Computed values

Formula; Symmetry; Method; Remark; Formation energy from the elements [eV atom⁻¹]
Nd3FeCo8Cd6; Cmmm, No. 65; PBE; -; 0.06
Sn2Si3C4Ge; P3m1; PBEsol; doubtful: it includes the strain energy of another functional's geometry; 0.18
V13MnCo12; R-3m, No. 166; PBE; -; -0.17
Hg4ZnSeTe4; R3m, No. 160; PET-OMAD-S (machine-learned potential); -; -0.19